When a surface Hf atom (bonded to 6 O, and to F of the adsorbate; 1.6 Å below the adsorbate-free surface's top heavy atom; one of 2 alike) beside intact adsorbed TaF5 on hydroxylated m-HfO2(-111) slab with 2.3 singly coordinated and 2.3 bridge-bonded OH groups per nm² of surface (at a coverage of 0.76/nm²) is calculated with HSE06 ΔSCF on r²SCAN+rVV10 geometries (remark: its lab check passed, but had no case like this; partly dissociated, with a bond stretched by over 18%; a bond of the surface opens; less sure for a transition metal in a compound), the ΔE_B(Hf 4f7/2) relative to the substrate line is 0.43 eV.